{"compound": "MgSn3Ge2Si2N8", "space_group": "P1", "method": "GGA-PBE", "calculated density [g/cm³]": 5.432, "average nearest-neighbor distance [angstrom]": 1.899, "lattice constant a [angstrom]": 5.160, "b lattice parameter [angstrom]": 5.571, "length of lattice vector c [angstrom]": 7.398, "average distance from Mg to its 4 nearest neighbors [angstrom]": 2.292}